[DFT-PBEsol] NiCo₂Nb₃Si₃ (P3m1), +2% strain along [0001], no Poisson relaxation: density of states within about 0.2 eV of the Fermi level = 0.440 states/eV per atom, energy relative to the unstrained cell = 4.189 meV/atom, uniaxial stress, positive in tension = 5.073 GPa
[TASK] PtPdCe₄N₄ (Cmmm): density of states within about 0.2 eV of the Fermi level = 1.220 states/eV per atom
[DFT-r2SCAN] MnNi7 (Im-3m): density of states within about 0.2 eV of the Fermi level = 1.023 states/eV per atom, spin polarisation near the Fermi level = -71.17 %, largest spin moment on one atom = 3.698 μB
[DFT-HSE06] CrZr₂HfC₄ (C2/m), in the HfTi₂CrC₄ lattice: density of states within about 0.2 eV of the Fermi level = 0.139 states/eV per atom, spin polarisation near the Fermi level = 22.95 %, largest spin moment on one atom = 2.039 μB